First-principles data

formula; symmetry; expt.; method; result
Na2NiCoF6; P21/c; -; DFT-HSE06; "magnitude of the largest Co magnetic moment within atomic spheres 2.65 Bohr magnetons; magnitude of the largest Ni magnetic moment within atomic spheres 1.75 Bohr magnetons"
AgBr4V; No. 15; -; DFT-HSE06; magnitude of the largest V magnetic moment within atomic spheres 1.87 Bohr magnetons
Br8Mn3Rb2; No. 166; -; DFT-HSE06; magnitude of the largest Mn magnetic moment within atomic spheres 4.57 Bohr magnetons
Co3S4; C2/m; -; DFT-HSE06; magnitude of the largest Co magnetic moment within atomic spheres 1.01 Bohr magnetons
Cr2Mg2O7; No. 2; -; DFT-HSE06; magnitude of the largest Cr magnetic moment within atomic spheres 1.54 Bohr magnetons
CaMn2O4; No. 62; CaMn2O4 (orthorhombic, Pbcm): ordered moment = 3.6 μB (for Mn, 4.2 K); DFT-HSE06; magnitude of the largest Mn magnetic moment within atomic spheres 3.35 Bohr magnetons
Ag3Cl6Mn; No. 14; -; DFT-HSE06; "magnitude of the largest Mn magnetic moment within atomic spheres 4.37 Bohr magnetons; magnitude of the largest Ag magnetic moment within atomic spheres 0.32 Bohr magnetons"
Cl6HgTl2U; No. 1; -; DFT-HSE06; magnitude of the largest U magnetic moment within atomic spheres 1.86 Bohr magnetons